First-principles data

BaF6Mo, (11-20) slab, about 11 Å thick (on the ordered crystal's own axes), with Br for the outermost F by r2SCAN => E_vac − E_F 6.3 eV
F6PdSn (space group P-31c), Bi(Pd) center, 1 in 6 by optB88-vdW => density of states N(E) averaged over approximately E_F ± 0.4 eV 0.492 states/eV per atom
C2FeY2 (space group C2/m) by r²SCAN+rVV10 => E_f -0.4 eV/atom
Hf4S3Se7Sn (space group P3m1), P(Se) center (site 1 of 7), 14.3% P by MGGAC (remark: doubtful) => net magnetic moment of the simulation cell (spin only) 0.102 μB, maximum site-projected spin moment 0.031 μB
ordered MgS0.2Te0.8 (space group Imm2) by PBEsol => volume per atom 31 A^3/atom
Br2Cl4Cs2Ir (space group I4/mmm) by PBEsol => E_f -1.3 eV/atom
Sc4Cu3Ag3 (space group Amm2) by WC => density of states N(E) averaged over approximately E_F ± 0.4 eV 0.687 states/eV per atom
Al3LaNi2 (space group P6/mmm), Y(La) center, 1 in 9 by r²SCAN+SOC => density of states N(E) averaged over approximately E_F ± 0.4 eV 0.614 states/eV per atom